crystal & symmetry & case & method & result & expt. \\
\hline
Y2GeWO8 & I-4m2 & - & r2SCAN & E$_{f}$ -2.9 eV/atom & - \\
Mg3HfBe2B26 & P-1 & - & r2SCAN+rVV10 & magnetic moment per atom 0.0 μ_B/atom & - \\
HfSb & P213 & - & HSE06 & calculated band gap 0.0 eV & - \\
As1 Cu1 S1 Si1 & Pmn2$_{1}$, orthorhombic & - & HSE06 & calculated E$_{g}$ (direct) 1.33 eV; calculated band gap including spin-orbit coupling 1.32 eV; density 4.26 g cm⁻³; E$_{hull}$ (compound itself excluded from the hull) -29 meV atom⁻¹ & - \\
LiBaAs & P-6m2 & - & r2SCAN & volume per atom 27 Å³ per atom & - \\
stannite Cu$_{2}$CdSiTe$_{4}$ & - & - & r2SCAN & density 5.77 g cm⁻³; E$_{hull}$ (compound itself excluded from the hull) 10 meV atom⁻¹; cohesion energy 3.06 eV/atom & density 5.8811 g/cm³ (tetragonal, calculated from X-ray cell) \\
Hg1 O24 Sn7 Sr8 & P-1, triclinic & nonmagnetic calculation & r2SCANh & calculated band gap 0.5 eV & - \\
Sn4Nb8W5O39 & P4 & - & DD-RSH-CAM with spin-orbit coupling & calculated E$_{g}$^dir − E$_{g}$ (DD-RSH-CAM) 0.07 eV & - \\
N1 Ti2 Zn2 & P-3m1, trigonal & - & r2SCAN & incompressibility 136 GPa & - \\
Cs1 Mn1 Se2 & C2/c, monoclinic & - & r2SCAN+rVV10 & magnetic moment per atom 0.0 μ_B/atom & - \\
Li2 O16 Sc2 Te1 W3 & P2, monoclinic & - & r2SCAN & density 6.34 g cm⁻³; E$_{hull}$ (compound itself excluded from the hull) 14 meV atom⁻¹; cohesion energy 5.93 eV/atom & - \\
La4 O19 Pd6 & I23, cubic & - & r2SCAN & shear modulus G 69 GPa; E 177 GPa & - \\